ωB97M-V//ωB97X-D3(BJ) predicts that gaseous Ir(MeCp) has a 2S+1 (ground state) of 3.
HSE06 gives an O vacancy near the interfaces of HfO₂ over SiO₂ on Si(110) (0.6 Å into the amorphous SiO2 from interface 2, the first interface of SiO2 with HfO2, at a site bonded to 2 Hf + 1 Si) (remark: one site in one model; not converged with the cell's size; this method missed its lab check; includes rebonding) an offset ΔQ of the potential energy minima in the configuration coordinate diagram, +2/0 of 17.0 amu^½ Å.
PBEsol gives yttrium tungsten carbide (YWC₂) in Pnma (geometry optimized at the r²SCAN level, axis convention b < a < c) a v_F (Fermi-surface average) of 4.30 ×10⁵ m/s.
optB88-vdW//rev-vdW-DF2 gives Ta adatom on the Al-terminated (110) surface of Al₃Ta (remark: the same calculation in rev-vdW-DF2 missed its lab check) a formation energy against Ta(s) of 2.14 eV.
r²SCAN ΔSCF on r²SCAN+rVV10 geometries gives a C atom (bonded to H and 2 C; one of 5 alike) of intact adsorbed aniline on amorphous Al₂O₃ with 7.2 OH groups/nm² (adsorbed at an areal density of 0.90/nm²) (remark: one small patch, and a learned potential made the glass; the surface is metastable, as it has a lower form) a C 1s core-level binding energy (CLBE, from the surface's pre-adsorption vacuum level, aligned to one measured peak) of 290.20 eV.
HSE06 on r²SCAN+rVV10 geometries gives a free-standing (101) film of 4 cation layers cut from polar orthorhombic (Pca21) HfO2 (polar axis c, with 1 × (OH⁻ added on the positive face and H⁺ added on the negative face) per 36 Å² cell) (remark: this method missed its lab check; sensitive to the arrangement of H; the k-mesh can miss a band edge) an E_vac − E_VBM(bulk) at the positive polar surface of 7.16 eV and a depth of the bulk valence band maximum below the vacuum level of the negative polar face of 7.27 eV.
CCSD(T)//ωB97X-D3(BJ) gives the gas-phase ion-pair formation e⁻ + InHEt2 → InHEt⁺ + C2H5⁻ + e⁻ (remark: not checked against measurements) a thermochemical onset at 0 K of 8.87 eV.
rev-vdW-DF2//r²SCAN+rVV10 gives the reaction O-H* + Ru(EtCp)(dmpd) → O-Ru(EtCp)* + Hdmpd (Ru(EtCp)(dmpd) = (2,4-dimethylpentadienyl)(ethylcyclopentadienyl)ruthenium) on methylated amorphous SiO₂ with 2.8 Si-CH₃/nm² and 1.4 OH/nm² (model of SiOCH) (supercell area of 1.45 nm²) (remark: not checked against measurements; one patch of a glass that a learned potential made; the slab may have a lower form) a ΔE_rxn (separated reactants → adsorbed products) of -0.53 eV, a reaction energy from the separated reactants to the separated products of 1.18 eV and a desorption energy of the gaseous by-product of 1.71 eV.
r²SCAN+rVV10 predicts that the reaction P-O + H2O → P-OH + H-O of one molecule with one P-O bond in phosphosilicate glass with one P to eight Si (modelled as Si32P4O74) (at one 1.58 Å bond picked for a low transition state and for a low product, with the attacked P bonded to 4 O, and the leaving O to 1 P and 1 Si at an angle of 147° to the bond, at the transition state) (remark: the glass is a bond-switching model; the highest of 2 saddles; the H passes by way of another atom; a higher saddle may lie on the way) has an imaginary wavenumber ν̃‡ with the spectator glass atoms fixed of 1096 cm-1, a distance between the attacked P and the leaving O of 1.58 angstrom, a d(P–O) between the attacked atom and the O from the molecule of 2.01 angstrom, a d(O_molecule–H_transferred) of 1.25 angstrom and an internuclear distance r from the migrating H to the leaving-group O of 2.80 angstrom.
PBEsol ΔSCF on r²SCAN+rVV10 geometries predicts that a Cl atom (bonded to Si; accepting 2 H bonds from O; one of 2 alike) of intact adsorbed SiCl4 on hydroxylated MgO(111) surface with 13.1 bridging OH groups per nm² (adsorbed at an areal density of 1.09/nm²) (remark: not checked against measurements; a bond of the surface opens) has a Cl 2p3/2 XPS chemical shift referenced to the Cl atom bonded to Si in the free SiCl₄ molecule of -5.17 eV.
ωB97M-V/SMD//B3LYP-D4 with no outer waters predicts that the anation of [Ru(H₂O)₆]³⁺ by C₃H₃N₂⁻ in aqueous medium to yield [Ru(C₃H₄N₂)(OH)(H₂O)₄]²⁺ and H₂O (ligand, in any protonation state: pyrazole) (remark: this method missed its lab check; the method's mean absolute error on like measurements is 8.1 log units) has a lg K for complex formation at 25 °C of 34.1 and a standard Gibbs free energy of reaction at 25 °C of -194.8 kJ/mol.
r2SCAN gives an N vacancy near the interface of a Si₃N₄ layer on the polar faces of Al₀.₂₅Ga₀.₇₅N (2.3 Å into amorphous Si₃N₄ from interface 2 (N face, (000-1), of Al₀.₂₅Ga₀.₇₅N), site bonded to 3 Si) (remark: one site in one model; a metastable level in HSE06; a nearby site is lower; a lower state of another sort isn't counted; the defect moves or rebonds away from this site; not converged with the cell's size; the same calculation in HSE06 missed its lab check) a trap energy E_T − E_V for the 0/-1 transition, with respect to the Al₀.₂₅Ga₀.₇₅N valence band of 1.84 eV.
transition-state theory on r²SCAN+rVV10 predicts that the reaction [C2H5O]* + Hf(NEtMe)4 → NEtMe* + [C2H5O]Hf(NEtMe)3 (Hf(NEtMe)4 = tetrakis(ethylmethylamido)hafnium) at a full inhibitor layer of ethanol (bound by EtOH → C2H5O* + ½ H2; 5.7 per nm²), less one molecule per cell, on Ru (0001), bare (10 Pa gas pressure, 1.57 nm² cell) (remark: not checked against measurements; an unconfirmed saddle; the top may be a constrained point on the way into the layer; with estimated vibrations) has a log10 of the forward prefactor in s⁻¹ at 250 °C, with the adsorbed state as the initial state of 9.7 and a log10 k_fwd (k_fwd in s⁻¹, adsorbed reactant) at 250 °C of -2.4.
HSE06 predicts that Al_In-H complex near the a-HfO₂/a-In₂O₃ interface (within non-crystalline In₂O₃, 6.7 Å from interface no. 1) (remark: one site in one model; shallow levels aren't counted) has a stable charge q between the valence and conduction band edges of a-In₂O₃ of 1 e.
harmonic transition-state theory on optB88-vdW//rev-vdW-DF2 predicts that Cl–H bond scission of HCl* to Cl* + H* over the N/Ti termination of TiN(100) (remark: the same calculation in rev-vdW-DF2 missed its lab check on barriers; no saddle, as the path falls straight to the products; a reactant or product has no intact minimum) has a common logarithm of the rate constant of the back reaction in s⁻¹ per site, at 300 °C and unit coverages of 2.4.
r²SCAN on r²SCAN+rVV10 geometries gives one Ar atom in carbon-doped oxide (SiCOH) with two CH3 for every three Si (amorphous Si₂₇C₁₈O₄₅H₅₄ model) (remark: not checked against measurements; the glass is a bond-switching model) a solution energy at the most stable site (relative to the free gas, negative if bound, median of 5 cells) of -0.06 eV.